Calculated properties

Formula, Symmetry, Method, Remark, Result, observed
Rb₂LiMoCl₆, R3, r2SCAN+U+rVV10, the magnetic order is undecided, largest atomic magnetic moment 2.12 μB; magnetic polarization J 0.05 T; magnetic energy difference ΔE = E_other − EFM (lowest-energy other order) -46 meV per magnetic atom, -
Eu₄I₅Br₃, Pm, r2SCAN+rVV10, -, theoretical min. direct gap 1.03 eV, -
SnCl₂ (stannous chloride), Amm2, optB86b-vdW, -, enthalpy of formation -1.20 eV per atom, SnCl2 (Pnma): formation enthalpy = -81.1 kcal/mol (291 K)
CeCoGe₂, Cmcm, r²SCAN, -, mean atomic volume 18.5 Å³/atom, -